Simulation summary

Calculations on a Nb atom (bonded to 5 F, and to O of the surface) of intact adsorbed NbF5 on α-cristobalite SiO2(101) with 4.9 single silanols per nm² (coverage 0.61 per nm²) with r2SCAN ΔSCF on r2SCAN+rVV10 geometries (remark: not checked against measurements; less sure, as electrons probably drifted into a level that the hole pulls down; less sure for a transition metal in a compound) yield a core-level Nb 3d5/2 binding-energy shift (relative to Nb bonded to 5 F in gaseous NbF5) of -1.22 eV and a final-state (screening) part of the Nb 3d5/2 shift (relative to Nb bonded to 5 F in gaseous NbF5) of -0.95 eV.